formula, system, functional, remark, result
"polar orthorhombic (Pca21) HfO2 with Sc on 6.25% of the cation sites, compensating vacancies on 1.56% of the O sites and uncompensated vacancies on 3.12% of the O sites", "stress-free, one quasi-random Hf30Sc2O61 cell, single domain, axis 1 the long one and 3 along the polarization as counted from fluorite", HSE06 hybrid DFT, not checked against measurements, "piezoelectric charge constant d33 -2.2 pm/V; piezoelectric charge constant d31 -3.4 pm/V; piezoelectric charge constant d32 -1.3 pm/V; piezoelectric charge constant d15 -3.5 pm/V; piezoelectric charge constant d24 5.5 pm/V; thin-film piezoelectric coefficient d33,f along c, substrate-clamped -3.47 pm/V"
o-HfO2 (Pca21) with 6.25 cation % Sr filled layer by layer into adjacent cation planes stacked along [001] and compensating vacancies at 3.12% of the O positions, "zero external stress, Hf30Sr2O62 periodic cell, one domain, index 1 for the long axis and 3 for the polar axis, pointing along P relative to fluorite", GGA-PBEsol, not checked against measurements, "piezoelectric charge constant d33 -1.5 pm/V; piezoelectric charge constant d31 -0.6 pm/V; piezoelectric charge constant d32 -5.5 pm/V; piezoelectric charge constant d15 -1.7 pm/V; piezoelectric charge constant d24 7.2 pm/V; thin-film piezoelectric coefficient d33,f along c, substrate-clamped -3.42 pm/V"
Si-doped wurtzite AlN with Si on 18.8% of cation sites and charge-compensating vacancies on 6.25% of cation sites, "stress-free, Al36Si9N48 SQS supercell, one configuration, monodomain", r2SCAN+rVV10, this method missed its lab check, "piezoelectric charge constant d33 5.6 pm/V; piezoelectric charge constant d31 -2.2 pm/V; piezoelectric charge constant d15 -2.6 pm/V; thin-film piezoelectric coefficient d33,f along c, substrate-clamped 4.30 pm/V"
"polar orthorhombic (Pca21) HfO2 with Zr on 75% of the cation sites, with the dopants filling adjacent cation planes in turn, normal to the polar phase's c axis", "stress-free, Zr24Hf8O64 cell, single domain, axis 1 the long one and 3 along the polarization as counted from fluorite", DFT-LDA, not checked against measurements, "piezoelectric charge constant d33 -3.2 pm/V; piezoelectric charge constant d31 -0.9 pm/V; piezoelectric charge constant d32 -2.6 pm/V; piezoelectric charge constant d15 -1.9 pm/V; piezoelectric charge constant d24 8.5 pm/V; thin-film piezoelectric coefficient d33,f along c, substrate-clamped -4.43 pm/V"
anion-substituted WZ ZnO ([Se] = 2.08% of anions), "relaxed lattice, Zn48O47Se simulation cell, single ferroelectric domain", GGA-PBEsol, "the same calculation in r2SCAN+rVV10 missed its lab check; the gap is narrow, which makes responses unsure", "piezoelectric charge constant d33 11.7 pm/V; piezoelectric charge constant d31 -5.9 pm/V; piezoelectric charge constant d15 -13.6 pm/V; thin-film piezoelectric coefficient d33,f along c, substrate-clamped 5.80 pm/V"
wurtzite GaN with Li on 4.17% of the cation sites and Si on 8.33% of the cation sites, "stress-free, one quasi-random Ga42Si4Li2N48 cell, single domain", GGA-PBEsol, the same calculation in r2SCAN+rVV10 missed its lab check, "piezoelectric charge constant d33 2.8 pm/V; piezoelectric charge constant d31 -1.5 pm/V; piezoelectric charge constant d15 -3.2 pm/V; thin-film piezoelectric coefficient d33,f along c, substrate-clamped 2.07 pm/V"
50% Zr-substituted polar orthorhombic HfO2 (Pca21) with layer-by-layer dopant filling of adjacent cation planes normal to b, "zero external stress, Hf16Zr16O64 periodic cell, one domain, index 1 for the long axis and 3 for the polar axis, pointing along P relative to fluorite", GGA-PBEsol, not checked against measurements, "piezoelectric charge constant d33 -2.3 pm/V; piezoelectric charge constant d31 -2.4 pm/V; piezoelectric charge constant d32 -2.4 pm/V; piezoelectric charge constant d15 -2.7 pm/V; piezoelectric charge constant d24 8.4 pm/V; thin-film piezoelectric coefficient d33,f along c, substrate-clamped -3.83 pm/V"
"Mg and Ge co-doped wurtzite AlN (12.5% and 12.5% of cation sites, respectively)", "stress-free, Al36Mg6Ge6N48 SQS supercell, one configuration, monodomain", r2SCAN meta-GGA, the same calculation in r2SCAN+rVV10 missed its lab check, "piezoelectric charge constant d33 5.1 pm/V; piezoelectric charge constant d31 -2.1 pm/V; piezoelectric charge constant d15 -2.8 pm/V; thin-film piezoelectric coefficient d33,f along c, substrate-clamped 3.90 pm/V"
"Zn and Sn co-doped wurtzite GaN (16.7% and 16.7% of cation sites, respectively)", "stress-free, Ga32Zn8Sn8N48 SQS supercell, one configuration, monodomain", GGA-PBEsol, "the same calculation in r2SCAN+rVV10 missed its lab check; the gap is narrow, which makes responses unsure", "piezoelectric charge constant d33 3.9 pm/V; piezoelectric charge constant d31 -2.0 pm/V; piezoelectric charge constant d15 -4.2 pm/V; thin-film piezoelectric coefficient d33,f along c, substrate-clamped 2.76 pm/V"
wurtzite Al0.67Sc0.33N with Ti on 2.08% of the cation sites and C on 2.08% of the anion sites, "stress-free, one quasi-random Al31Sc16TiCN47 cell, single domain", GGA-PBEsol, the same calculation in r2SCAN+rVV10 missed its lab check, "piezoelectric charge constant d33 33.5 pm/V; piezoelectric charge constant d31 -11.8 pm/V; piezoelectric charge constant d15 -2.3 pm/V; thin-film piezoelectric coefficient d33,f along c, substrate-clamped 15.84 pm/V"
polar orthorhombic (Pca21) HfO2 with Al on 6.25% of the cation sites and Nb on 6.25% of the cation sites, "stress-free, one quasi-random Hf28Al2Nb2O64 cell, single domain, axis 1 the long one and 3 along the polarization as counted from fluorite", DFT-LDA, not checked against measurements, "piezoelectric charge constant d33 -2.3 pm/V; piezoelectric charge constant d31 -3.4 pm/V; piezoelectric charge constant d32 -1.8 pm/V; piezoelectric charge constant d15 -3.2 pm/V; piezoelectric charge constant d24 8.5 pm/V; thin-film piezoelectric coefficient d33,f along c, substrate-clamped -3.94 pm/V"
wurtzite AlN with Be on 16.7% of the cation sites and Zr on 16.7% of the cation sites, "stress-free, one quasi-random Al32Be8Zr8N48 cell, single domain", DFT-LDA, the same calculation in r2SCAN+rVV10 missed its lab check, "piezoelectric charge constant d33 15.6 pm/V; piezoelectric charge constant d31 -5.9 pm/V; piezoelectric charge constant d15 -2.3 pm/V; thin-film piezoelectric coefficient d33,f along c, substrate-clamped 9.50 pm/V"
"Li and Zr co-doped wurtzite GaN (4.17% and 8.33% of cation sites, respectively)", "stress-free, Ga42Zr4Li2N48 SQS supercell, one configuration, monodomain", r2SCAN+rVV10, this method missed its lab check, "piezoelectric charge constant d33 4.7 pm/V; piezoelectric charge constant d31 -2.2 pm/V; piezoelectric charge constant d15 -3.6 pm/V; thin-film piezoelectric coefficient d33,f along c, substrate-clamped 3.29 pm/V"
polar Pca2₁ ZrO2 containing La on 12.5% of cation sites together with compensating O-site vacancies on 3.12% of O sites, "mechanically free, single Zr28La4O62 SQS, monodomain, long axis as 1, polarization as 3, sign of P taken from the fluorite reference", HSE06 hybrid DFT, not checked against measurements; the polar phase is strongly distorted; functionals disagree widely, "piezoelectric charge constant d33 -0.5 pm/V; thin-film piezoelectric coefficient d33,f along c, substrate-clamped -1.41 pm/V"
polar Pca2₁ ZrO2 containing Ni on 9.38% of cation sites together with compensating O-site vacancies on 4.69% of O sites, "mechanically free, single Zr29Ni3O61 SQS, monodomain, long axis as 1, polarization as 3, sign of P taken from the fluorite reference", HSE06 hybrid DFT, not checked against measurements, "piezoelectric charge constant d33 -0.7 pm/V; piezoelectric charge constant d31 0.3 pm/V; piezoelectric charge constant d32 -3.2 pm/V; piezoelectric charge constant d15 1.9 pm/V; piezoelectric charge constant d24 12.5 pm/V; thin-film piezoelectric coefficient d33,f along c, substrate-clamped -1.65 pm/V"
polar o-Hf0.5Zr0.5O2 co-doped on the cation sublattice with In (12.5%) and Nb (12.5%), "mechanically free, single Hf12Zr12In4Nb4O64 SQS, monodomain, long axis as 1, polarization as 3, sign of P taken from the fluorite reference", DFT-LDA, not checked against measurements, "piezoelectric charge constant d33 -3.1 pm/V; piezoelectric charge constant d31 -3.7 pm/V; piezoelectric charge constant d32 -1.8 pm/V; piezoelectric charge constant d15 -3.2 pm/V; piezoelectric charge constant d24 8.6 pm/V; thin-film piezoelectric coefficient d33,f along c, substrate-clamped -4.88 pm/V"
"Li and Ta co-doped wurtzite GaN (12.5% and 12.5% of cation sites, respectively)", "stress-free, Ga36Li6Ta6N48 SQS supercell, one configuration, monodomain", r2SCAN+rVV10, this method missed its lab check; functionals disagree widely, "piezoelectric charge constant d33 0.2 pm/V; thin-film piezoelectric coefficient d33,f along c, substrate-clamped -0.96 pm/V"
"Zn and Ti co-doped wurtzite Al0.67Sc0.33N (2.08% and 2.08% of cation sites, respectively)", "stress-free, Al30Sc16TiZnN48 SQS supercell, one configuration, monodomain", r2SCAN+rVV10, this method missed its lab check, "piezoelectric charge constant d33 25.3 pm/V; piezoelectric charge constant d31 -8.9 pm/V; piezoelectric charge constant d15 -2.3 pm/V; thin-film piezoelectric coefficient d33,f along c, substrate-clamped 13.29 pm/V"
wurtzite AlN with Ga on 8.33% of the cation sites and La on 8.33% of the cation sites, "stress-free, one quasi-random Al40Ga4La4N48 cell, single domain", r2SCAN+rVV10, this method missed its lab check, "piezoelectric charge constant d33 6.2 pm/V; piezoelectric charge constant d31 -2.6 pm/V; piezoelectric charge constant d15 -5.3 pm/V; thin-film piezoelectric coefficient d33,f along c, substrate-clamped 4.49 pm/V"
Dy-doped wurtzite AlN with Dy on 8.33% of cation sites, "stress-free, Al44Dy4N48 SQS supercell, one configuration, monodomain", DFT-LDA, the same calculation in r2SCAN+rVV10 missed its lab check, "piezoelectric charge constant d33 8.3 pm/V; piezoelectric charge constant d31 -3.5 pm/V; piezoelectric charge constant d15 -3.6 pm/V; thin-film piezoelectric coefficient d33,f along c, substrate-clamped 5.69 pm/V"
polar Pca2₁ HfO2 containing Ca on 9.38% of cation sites together with compensating O-site vacancies on 4.69% of O sites, "mechanically free, single Hf29Ca3O61 SQS, monodomain, long axis as 1, polarization as 3, sign of P taken from the fluorite reference", r2SCAN+rVV10, not checked against measurements; the polar phase is strongly distorted; a more distorted form of the stress-free polar phase is lower, "piezoelectric charge constant d33 0.6 pm/V; piezoelectric charge constant d31 8.6 pm/V; piezoelectric charge constant d32 -5.7 pm/V; piezoelectric charge constant d15 11.4 pm/V; piezoelectric charge constant d24 10.6 pm/V; thin-film piezoelectric coefficient d33,f along c, substrate-clamped 0.68 pm/V"
Er-doped wurtzite GaN with Er on 41.7% of cation sites, "stress-free, Ga28Er20N48 SQS supercell, one configuration, monodomain", r2SCAN meta-GGA, the same calculation in r2SCAN+rVV10 missed its lab check, "piezoelectric charge constant d33 19.7 pm/V; piezoelectric charge constant d31 -8.3 pm/V; piezoelectric charge constant d15 -4.8 pm/V; thin-film piezoelectric coefficient d33,f along c, substrate-clamped 9.55 pm/V"
polar Pca2₁ Hf0.5Zr0.5O2 containing In on 12.5% of cation sites together with compensating O-site vacancies on 3.12% of O sites, "mechanically free, single Hf14Zr14In4O62 SQS, monodomain, long axis as 1, polarization as 3, sign of P taken from the fluorite reference", HSE06 hybrid DFT, not checked against measurements; functionals disagree widely, "piezoelectric charge constant d33 -0.4 pm/V; thin-film piezoelectric coefficient d33,f along c, substrate-clamped -2.04 pm/V"
"Mg and Hf co-doped wurtzite AlN (8.33% and 8.33% of cation sites, respectively)", "stress-free, Al40Mg4Hf4N48 SQS supercell, one configuration, monodomain", r2SCAN meta-GGA, the same calculation in r2SCAN+rVV10 missed its lab check, "piezoelectric charge constant d33 8.5 pm/V; piezoelectric charge constant d31 -3.2 pm/V; piezoelectric charge constant d15 -2.6 pm/V; thin-film piezoelectric coefficient d33,f along c, substrate-clamped 6.06 pm/V"
wurtzite AlN with Ga on 16.7% of the cation sites and La on 16.7% of the cation sites, "stress-free, one quasi-random Al32Ga8La8N48 cell, single domain", DFT-LDA, the same calculation in r2SCAN+rVV10 missed its lab check, "piezoelectric charge constant d33 6.6 pm/V; piezoelectric charge constant d31 -3.2 pm/V; piezoelectric charge constant d15 -7.8 pm/V; thin-film piezoelectric coefficient d33,f along c, substrate-clamped 4.34 pm/V"
polar orthorhombic (Pca21) ZrO2 with Ba on 9.38% of the cation sites and compensating vacancies on 4.69% of the O sites, "stress-free, one quasi-random Zr29Ba3O61 cell, single domain, axis 1 the long one and 3 along the polarization as counted from fluorite", r2SCAN+rVV10, not checked against measurements; the polar phase is strongly distorted, "piezoelectric charge constant d33 -2.3 pm/V; piezoelectric charge constant d31 3.3 pm/V; piezoelectric charge constant d32 -4.4 pm/V; piezoelectric charge constant d15 7.0 pm/V; piezoelectric charge constant d24 7.0 pm/V; thin-film piezoelectric coefficient d33,f along c, substrate-clamped -2.70 pm/V"
"Pca2_1 Hf0.5Zr0.5O2:(La,Al) with 3.12% La and 3.12% Al on the cation sublattice and 1.56% charge-compensating V_O on the O sublattice", "mechanically free, single Hf15Zr15LaAlO63 SQS, monodomain, long axis as 1, polarization as 3, sign of P taken from the fluorite reference", r2SCAN+rVV10, not checked against measurements, "piezoelectric charge constant d33 -3.3 pm/V; piezoelectric charge constant d31 -1.7 pm/V; piezoelectric charge constant d32 -3.2 pm/V; piezoelectric charge constant d15 -2.2 pm/V; piezoelectric charge constant d24 6.0 pm/V; thin-film piezoelectric coefficient d33,f along c, substrate-clamped -4.85 pm/V"
Hf-doped wurtzite Al0.67Sc0.33N with Hf on 6.25% of cation sites and charge-compensating vacancies on 2.08% of cation sites, "stress-free, Al28Sc16Hf3N48 SQS supercell, one configuration, monodomain", r2SCAN+rVV10, this method missed its lab check, "piezoelectric charge constant d33 27.7 pm/V; piezoelectric charge constant d31 -9.8 pm/V; piezoelectric charge constant d15 -2.0 pm/V; thin-film piezoelectric coefficient d33,f along c, substrate-clamped 14.22 pm/V"
polar Pca2₁ Hf0.5Zr0.5O2 containing Sm on 18.8% of cation sites together with compensating O-site vacancies on 4.69% of O sites, "mechanically free, single Hf13Zr13Sm6O61 SQS, monodomain, long axis as 1, polarization as 3, sign of P taken from the fluorite reference", r2SCAN meta-GGA, not checked against measurements; the polar phase is strongly distorted; a more distorted form of the stress-free polar phase is lower, "piezoelectric charge constant d33 -1.5 pm/V; piezoelectric charge constant d31 1.4 pm/V; piezoelectric charge constant d32 -1.4 pm/V; piezoelectric charge constant d15 0.4 pm/V; piezoelectric charge constant d24 10.9 pm/V; thin-film piezoelectric coefficient d33,f along c, substrate-clamped -1.65 pm/V"
wurtzite Al0.67Sc0.33N with Zn on 2.08% of the cation sites and Hf on 2.08% of the cation sites, "stress-free, one quasi-random Al30Sc16HfZnN48 cell, single domain", r2SCAN meta-GGA, the same calculation in r2SCAN+rVV10 missed its lab check, "piezoelectric charge constant d33 22.4 pm/V; piezoelectric charge constant d31 -8.0 pm/V; piezoelectric charge constant d15 -2.3 pm/V; thin-film piezoelectric coefficient d33,f along c, substrate-clamped 12.18 pm/V"
polar orthorhombic (Pca21) HfO2 with Zr on 75% of the cation sites, "mechanically free, single Zr24Hf8O64 SQS, monodomain, long axis as 1, polarization as 3, sign of P taken from the fluorite reference", GGA-PBEsol, not checked against measurements, "piezoelectric charge constant d33 -2.4 pm/V; piezoelectric charge constant d31 -2.3 pm/V; piezoelectric charge constant d32 -2.7 pm/V; piezoelectric charge constant d15 -2.9 pm/V; piezoelectric charge constant d24 9.0 pm/V; thin-film piezoelectric coefficient d33,f along c, substrate-clamped -4.05 pm/V"
polar orthorhombic (Pca21) ZrO2 with Ti on 3.12% of the cation sites, "mechanically free, single Zr31TiO64 SQS, monodomain, long axis as 1, polarization as 3, sign of P taken from the fluorite reference", r2SCAN+rVV10, not checked against measurements, "piezoelectric charge constant d33 -2.9 pm/V; piezoelectric charge constant d31 -4.3 pm/V; piezoelectric charge constant d32 -3.5 pm/V; piezoelectric charge constant d15 -4.5 pm/V; piezoelectric charge constant d24 8.1 pm/V; thin-film piezoelectric coefficient d33,f along c, substrate-clamped -5.14 pm/V"